We ran r²SCAN0 on zinc-site cobalt in TeZn (substitution level 1/27) and found that its total magnetic moment per cell is 3 μ_B and its largest local spin magnetic moment μ_spin is 2.570 μ_B. When neutral interstitial chromium in KCrC4H4O10 (space group C2/m) (periodic cell with 40 atoms) is calculated with DFT (PBEsol), the total magnetic moment per cell is 8 μ_B and the largest local spin magnetic moment μ_spin is 2.771 μ_B. We ran r²SCAN+rVV10 on hafnium-site lanthanum (site 2 of 2) in HfO4Sn (space group Pmmm) (substitution level 1/4) (remark: doubtful: the moment doesn't fit the electron count, so bands are partly filled on this k-mesh) and found that its total magnetic moment per cell is 0.813 μ_B and its largest local spin magnetic moment μ_spin is 0.142 μ_B. When tin-site chromium in ilmenite O3SnZn (substitution level 1/8) is calculated with r²SCAN+rVV10, the total magnetic moment per cell is 2 μ_B and the largest local spin magnetic moment μ_spin is 1.781 μ_B. When sulfur-site lead in β-GaS (space group P63/mmc) (substitution level 1/16) is calculated with DD-RSH-CAM (remark: doubtful), the total magnetic moment per cell is 0.500 μ_B and the largest local spin magnetic moment μ_spin is 0.125 μ_B. We ran rVV10 on gallium-site cadmium (site 2 of 4) in ordered GaSe0.75S0.25 (space group P-6m2) (with 12.5% cadmium) (remark: doubtful) and found that its total magnetic moment per cell is 0.314 μ_B and its largest local spin magnetic moment μ_spin is 0.125 μ_B. We ran SOGGA on a neutral vacant iodine site in Br4I2K2Te (space group C2/m) (periodic cell with 36 atoms) and found that its total magnetic moment per cell is 0.998 μ_B and its largest local spin magnetic moment μ_spin is 0.295 μ_B. We ran TASK on yttrium-site titanium in BaF5Y (space group P4/mmm) (substitution level 1/4) and found that its total magnetic moment per cell is 0.998 μ_B and its largest local spin magnetic moment μ_spin is 0.972 μ_B. We ran DFT (PBEsol) on phosphorus-site silicon (next to 1 Al and 3 In) in ordered In0.25Al0.75P0.5As0.5 (space group R3m) (substitution level 1/8) (remark: doubtful: the moment doesn't fit the electron count, so bands are partly filled on this k-mesh) and found that its total magnetic moment per cell is 0.556 μ_B and its largest local spin magnetic moment μ_spin is 0.113 μ_B. We ran DFT (PBEsol) on tungsten-site tin in D019 Co3W (space group P63/mmc) (substitution level 1/6) (remark: doubtful) and found that its total magnetic moment per cell is 1.602 μ_B and its largest local spin magnetic moment μ_spin is 0.126 μ_B. When zirconium-site scandium in K2Li2Te4Zr (space group C222) (substitution level 1/4) is calculated with DFT (LDA) (remark: doubtful), the total magnetic moment per cell is 0.000 μ_B and the largest local spin magnetic moment μ_spin is 0.000 μ_B. When a neutral vacant oxygen site in CrCuO2 (space group Cmcm) (periodic cell with 32 atoms) is calculated with DFT (r2SCAN), the total magnetic moment per cell is 0.000 μ_B and the largest local spin magnetic moment μ_spin is 2.612 μ_B. We ran r²SCAN+D3(BJ) on zinc-site antimony (next to 4 Te) in ordered ZnS0.2Te0.8 (space group Cm) (substitution level 1/25) and found that its total magnetic moment per cell is 1 μ_B and its largest local spin magnetic moment μ_spin is 0.393 μ_B. We ran DFT (PBEsol) on Fe substituting for Zn (site 3 of 4) in Zn6SSe5 (space group Pmm2) (1 in 24) and found that its total magnetic moment per cell is 4 μ_B and its largest local spin magnetic moment μ_spin is 3.179 μ_B. When a neutral vacant titanium site in K2N4TiW (space group I-4) (periodic cell with 40 atoms) is calculated with r²SCAN+D3(BJ)-ATM, the total magnetic moment per cell is 4 μ_B and the largest local spin magnetic moment μ_spin is 0.526 μ_B. When aluminum-site germanium (site 2 of 2) in Al2BGa4P7 (space group R3m) (substitution level 1/6) is calculated with r²SCAN+rVV10 (remark: doubtful: the moment doesn't fit the electron count, so bands are partly filled on this k-mesh), the total magnetic moment per cell is 0.500 μ_B and the largest local spin magnetic moment μ_spin is 0.070 μ_B. We ran DFT (LDA) on bismuth-site rhenium in Bi2O2Se (space group I4/mmm) (substitution level 1/18) and found that its total magnetic moment per cell is 1.927 μ_B and its largest local spin magnetic moment μ_spin is 1.365 μ_B. When magnesium-site niobium in cubic Mg2Si (with 6.25% niobium) is calculated with DFT (PBEsol) (remark: doubtful), the total magnetic moment per cell is 0.498 μ_B and the largest local spin magnetic moment μ_spin is 0.124 μ_B. We ran rVV10 on a neutral vacant boron site (site 1 of 3) in Al2B5N7 (space group Cm) (periodic cell with 42 atoms) and found that its total magnetic moment per cell is 1 μ_B and its largest local spin magnetic moment μ_spin is 0.417 μ_B. When oxygen-site fluorine (4-fold site) in O6RbScSe2 (space group P63mc) (substitution level 1/24) is calculated with DFT (PBEsol), the total magnetic moment per cell is 1 μ_B and the largest local spin magnetic moment μ_spin is 0.189 μ_B. We ran optB88-vdW on zirconium-site sodium in BaO3Zr (space group I4/mcm) (substitution level 1/8) (remark: doubtful: the moment doesn't fit the electron count, so bands are partly filled on this k-mesh) and found that its total magnetic moment per cell is 2.796 μ_B and its largest local spin magnetic moment μ_spin is 0.323 μ_B. When magnesium-site indium (site 1 of 3) in As4CaMg5 (space group P-3m1) (substitution level 1/35) is calculated with DFT (r2SCAN), the total magnetic moment per cell is 0.995 μ_B and the largest local spin magnetic moment μ_spin is 0.260 μ_B. We ran DFT (PBEsol) on tellurium-site antimony (next to 1 Pt and 2 V) in a sheet of PtTe6V2 (substitution level 1/18) (remark: doubtful) and found that its total magnetic moment per cell is 2.961 μ_B. When a neutral vacant titanium site in BaLi2O4Ti (space group I-42m) (periodic cell with 32 atoms) is calculated with PBEsol+U, the total magnetic moment per cell is 4 μ_B and the largest local spin magnetic moment μ_spin is 0.594 μ_B. When vanadium-site manganese in α-O5V2 (with 12.5% manganese) is calculated with DFT (PBEsol), the total magnetic moment per cell is 2 μ_B and the largest local spin magnetic moment μ_spin is 1.351 μ_B. We ran PBEsol+D3(BJ) on a neutral Li vacancy in RbLiSe (space group P4/nmm) (24-atom cell) (remark: doubtful: the moment doesn't fit the electron count, so bands are partly filled on this k-mesh) and found that its total magnetic moment per cell is 0.833 μ_B and its largest local spin magnetic moment μ_spin is 0.102 μ_B. We ran MS1 on a neutral Rb vacancy in Rb2NiF5 (space group P4/mmm) (32-atom cell) and found that its total magnetic moment per cell is 2.999 μ_B and its largest local spin magnetic moment μ_spin is 0.761 μ_B. We ran r²SCAN+rVV10 on lanthanum-site titanium in KLaS2 (space group R-3m) (substitution level 1/7) and found that its total magnetic moment per cell is 1 μ_B and its largest local spin magnetic moment μ_spin is 0.885 μ_B. When niobium-site chromium in Ba3Nb2O9Sr (space group P-3m1) (substitution level 1/4) is calculated with DFT (r2SCAN), the total magnetic moment per cell is 1 μ_B and the largest local spin magnetic moment μ_spin is 1.059 μ_B. We ran DFT (PBEsol) on aluminum-site iron in Al2O4Zn spinel (substitution level 1/16) and found that its total magnetic moment per cell is 5 μ_B and its largest local spin magnetic moment μ_spin is 3.920 μ_B. We ran DFT (r2SCAN) on nickel-site platinum (site 2 of 3) in Ba6Ni5O15 (space group R32) (substitution level 1/5) and found that its total magnetic moment per cell is 2.001 μ_B and its largest local spin magnetic moment μ_spin is 1.611 μ_B. We ran hybrid DFT (HSE06) on a neutral vacant arsenic site (site 1 of 6) in ordered GaP0.25As0.75 (space group P3m1) (periodic cell with 48 atoms) (remark: doubtful) and found that its total magnetic moment per cell is 1 μ_B and its largest local spin magnetic moment μ_spin is 0.125 μ_B.